N2O(ads) → NO(ads) + N(ads) on Me-amd-precovered (3.1 nm⁻²) Ru(0001), 1.59 nm² cell, Me-amd: N,N'-dimethylacetamidinate; r2SCAN+rVV10//rev-vdW-DF2 (remark: the same calculation in rev-vdW-DF2 missed its lab check on clean surfaces' barriers; the layer rearranges into a higher form than its reference, and a lower one may exist); reverse barrier referenced to the products adsorbed separately 2.71 eV
surface reaction SiH3CH3* → SiH2CH3* + H* on silicon-terminated NiSi2(111) precovered with 1.7 PF3/nm², supercell area of 1.15 nm²; RPBE//rev-vdW-DF2 (remark: an adsorbed state may be short-lived); reverse barrier referenced to the products adsorbed separately 1.80 eV
decomposition Mo((CH3)3CN)2(N(CH3)2)2(a) → Mo((CH3)3CN)2(CH3NCH2)(N(CH3)2)(a) + H(a) on pre-covered Mo(110), 4.6 CN nm⁻², supercell area of 1.75 nm²; rev-vdW-DF2 (remark: this method missed its lab check on clean surfaces' barriers; the layer rearranges into a higher form than its reference, and a lower one may exist; the surface itself rearranges); reverse barrier referenced to the products adsorbed separately 1.04 eV
decomposition of SiHCl3* to SiHCl2* + Cl* on Ru/Si-terminated RuSi(110) in the CsCl structure type, preloaded with 7.2 Cl/nm², supercell area of 0.97 nm²; rev-vdW-DF2 (remark: this method missed its lab check on clean surfaces' barriers; the layer rearranges into a higher form than its reference, and a lower one may exist; an adsorbed state may be short-lived; the surface itself rearranges; DFT didn't follow the whole path); reverse barrier referenced to the products adsorbed separately 1.31 eV
reaction Rh(hfac)(CO)2* → Rh(CO)2* + hfac* on Rh(111) precovered with 2.5 I per nm², 1.57 nm² cell, hfac: hexafluoroacetylacetonate; RPBE//rev-vdW-DF2 (remark: a ligand is bound by another atom than usual; the barrier may be too high, as the path starts above the reactants' lowest state); reverse barrier referenced to the products adsorbed separately 0.95 eV
reaction CoCl2* → CoCl* + Cl* on Co/Si-terminated CoSi(100) precovered with 8.5 Cl per nm², supercell area of 1.17 nm²; optB88-vdW//rev-vdW-DF2 (remark: the same calculation in rev-vdW-DF2 missed its lab check on clean surfaces' barriers; the surface itself rearranges; the layer rearranges into a higher form than its reference, and a lower one may exist; an adsorbed state may be short-lived; the barrier may be too high, as the path starts above the reactants' lowest state; the products may have a lower form, or attract; only an estimate, as no saddle converged); reverse barrier referenced to the products adsorbed separately 0.60 eV
the reaction Si2H6* + F* → SiH3SiH2* + HF* on Si-terminated PtSi(011) (axes b < a < c) precovered with 5.1 F per nm², 1.58 nm² cell; RPBE//rev-vdW-DF2 (remark: the surface itself rearranges; only an estimate, as no saddle converged); reverse barrier referenced to the products adsorbed separately 1.72 eV
reaction Si3H8* → SiH3SiH2* + SiH3* on Si-terminated IrSi(011) (axes b < a < c) precovered with 4.4 PF3 per nm², supercell area of 1.57 nm²; rev-vdW-DF2 (remark: this method missed its lab check on clean surfaces' barriers; the surface itself rearranges; a bond is so stretched that an adsorbate may be little more than its pieces; an adsorbed state may be short-lived; further bonds break past the saddle); reverse barrier referenced to the products adsorbed separately 2.52 eV
SiH3Cl* → SiH3* + Cl* on δ-Ni2Si(100) (b < a < c), Ni-terminated, 13.4 Si nm⁻² precoverage, supercell area of 1.05 nm²; RPBE//rev-vdW-DF2 (remark: the surface itself rearranges); reverse barrier referenced to the products adsorbed separately 2.11 eV
elementary step SiH3CH3* → CH3* + SiH3* over the Si termination of NbSi2(10-12) covered by an additional 13.7 Si atoms per nm², supercell area of 1.53 nm²; optB88-vdW//rev-vdW-DF2 (remark: the same calculation in rev-vdW-DF2 missed its lab check on clean surfaces' barriers; the surface itself rearranges; the layer rearranges into a higher form than its reference, and a lower one may exist; the layer has a lower arrangement that the search missed); reverse barrier referenced to the products adsorbed separately 2.69 eV
scission of Si3H8* into SiH3SiH2* and SiH3* on Si-terminated MoSi2 (112) in its tetragonal form, precovered with 8.1 Cl atoms per nm², supercell area of 1.24 nm²; optB88-vdW//rev-vdW-DF2 (remark: the same calculation in rev-vdW-DF2 missed its lab check on clean surfaces' barriers; the surface itself rearranges; the layer rearranges into a higher form than its reference, and a lower one may exist; the layer has a lower arrangement that the search missed; may include a further rebuilding of the surface; DFT didn't follow the whole path); reverse barrier referenced to the products adsorbed separately 2.12 eV
SiH2I2* → SiH2I* + I* on Cl-precovered, Si-terminated Mo3Si(110) (8.9 Cl/nm²), supercell area of 1.35 nm²; rev-vdW-DF2 (remark: this method missed its lab check on clean surfaces' barriers; the layer rearranges into a higher form than its reference, and a lower one may exist); reverse barrier referenced to the products adsorbed separately 1.49 eV; E_a,app (from the gas-phase reactant) 2.52 eV
the reaction SiH2I2* → SiH2I* + I* on Si-terminated TaSi2(10-12) precovered with 3.9 N(CH3)2 per nm², 1.53 nm² cell; optB88-vdW//rev-vdW-DF2 (remark: the same calculation in rev-vdW-DF2 missed its lab check on clean surfaces' barriers; the surface itself rearranges; the layer rearranges into a higher form than its reference, and a lower one may exist; an adsorbed state may be short-lived; only an estimate, as no saddle converged); reverse barrier referenced to the products adsorbed separately 1.45 eV